DFT results

At the PET-OMat-S+D3(BJ) (machine-learned potential) level, Mo3WS8 (Imm2) shows a bulk modulus K of 59 GPa.